## loss of one H atom from adsorbed N2H4 to the Rh(111) surface, leaving NH2NH* and H*, at a chlorine precoverage of 4.0 atoms per nm², 1.01 nm² of surface per periodic cell
harmonic transition-state theory on rev-vdW-DF2 results
remark: this method missed its lab check on clean surfaces' barriers; any barrier to entering the layer is left out
log10 of the reactive sticking coefficient at 300 °C, neglecting site blocking by the layer: 0.0

## the reaction HF* → F* + H* on Ru(0001) precovered with 3.9 CO per nm², 1.02 nm² cell
harmonic transition-state theory on r2SCAN+rVV10//rev-vdW-DF2 results
remark: the same calculation in rev-vdW-DF2 missed its lab check on clean surfaces' barriers; any barrier to entering the layer is left out
log10 of the reactive sticking coefficient at 300 °C, neglecting site blocking by the layer: -1.3

## the reaction N2H4* → 2 NH2* on Mo(110) precovered with 1.1 PhEt per nm², 1.75 nm² cell, PhEt: ethylbenzene
harmonic transition-state theory on optB88-vdW//rev-vdW-DF2 results
remark: the same calculation in rev-vdW-DF2 missed its lab check on clean surfaces' barriers; any barrier to entering the layer is left out
log10 of the reactive sticking coefficient at 300 °C, neglecting site blocking by the layer: 0.0

## reaction Ir(EtCp)(cod)* → Ir(cyclo[CCH2CH2CHCHCH2CH2CH])(EtCp)* + H* on Ir(111) precovered with 1.2 (EtCp) per nm², 1.61 nm² cell, cod: 1,5-cyclooctadiene
harmonic transition-state theory on optB88-vdW//rev-vdW-DF2 results
remark: the same calculation in rev-vdW-DF2 missed its lab check on clean surfaces' barriers; any barrier to entering the layer is left out; may be too fast, as any rise to the separated fragments isn't counted
log10 of the reactive sticking coefficient at 300 °C, neglecting site blocking by the layer: 0.0